| compound | system | theory | remark | energy released per atom when isolated adatoms aggregate into the cluster (positive if exothermic) [eV] | E_(N−1) + E1 − EN (adsorbed clusters and isolated adatom) [eV] | energy per atom above the bulk-metal reference [eV] | binding energy per atom relative to free atoms (positive = bound) [eV] |
|---|---|---|---|---|---|---|---|
| a 2-atom Rh cluster on Ru(0001) | lowest form found, unreacted with the surface | DFT (PBEsol) | the same calculation in r2SCAN+rVV10 missed its lab check; a cluster changed between flat and heaped in this method | 0.18 | 0.35 | 0.78 | 5.89 |